Calculated properties

r2SCAN gives the Y-Rh-Au compound Y4Rh3Au [P4/mmm] a ratio of bulk modulus to shear modulus of 4.21.
r2SCAN predicts that the Ti-Mo-Cr-Mn compound TiMoCrMn [F-43m] has a ratio of bulk modulus to shear modulus of 3.02.
r2SCAN predicts that calcium nickel rhodium antimonide (Ca2Ni4RhSb3) [P-4m2] has a ratio of bulk modulus to shear modulus of 4.69.
r2SCAN predicts that Y2MnRu3 [R-3m] has a ratio of bulk modulus to shear modulus of 4.85.
r2SCAN+U predicts that manganese scandium oxide (Mn2ScO6) [P-31m] has a ratio of bulk modulus to shear modulus of 3.15.
r2SCAN predicts that the La-Co-Ga compound La3CoGa2 [C2/c] (remark: metallic, and in good metals electrons carry most of the heat) has a ratio of bulk modulus to shear modulus of 2.64, a P-wave velocity VP of 3.56 km s⁻¹, a shear-wave speed cs of 1.79 km s⁻¹, a Debye-averaged speed of sound of 2.00 km s⁻¹, a characteristic Debye temperature Θ of 202 K and a lower limit of lattice thermal conductivity of 0.45 W/(m·K).
r2SCAN+rVV10 gives In4SnGeSe8 [R3m] a ratio of bulk modulus to shear modulus of 11.4.
r2SCAN gives strontium nickel nitride (SrNiN) [P42/mmc] a ratio of bulk modulus to shear modulus of 2.08, a P-wave velocity VP of 5.59 km s⁻¹, a shear-wave speed cs of 3.03 km s⁻¹, a Debye-averaged speed of sound of 3.38 km s⁻¹, a characteristic Debye temperature Θ of 394 K and a lower limit of lattice thermal conductivity of 0.99 W/(m·K).
r2SCAN gives the Mg-Ni-Rh-In compound MgNiRhIn [F-43m] a ratio of bulk modulus to shear modulus of 3.14.
r2SCAN gives strontium copper tin antimonide (Sr2Cu4SnSb3) [P-4m2] a ratio of bulk modulus to shear modulus of 3.04.
r2SCAN+U predicts that yttrium cobalt iron oxide (Y2CoFeO6) [C2/m] has a ratio of bulk modulus to shear modulus of 2.64, a P-wave velocity VP of 6.86 km s⁻¹, a shear-wave speed cs of 3.44 km s⁻¹, a Debye-averaged speed of sound of 3.86 km s⁻¹, a characteristic Debye temperature Θ of 520 K and a lower limit of lattice thermal conductivity of 1.6 W/(m·K).
r2SCAN gives Sr2Ag3In4Sn [P-4m2] a ratio of bulk modulus to shear modulus of 3.81.
r2SCAN predicts that nickel manganese sulfide (Ni3MnS4) [P-43m] has a ratio of bulk modulus to shear modulus of 1.55 and a P-wave velocity VP of 4.48 km s⁻¹.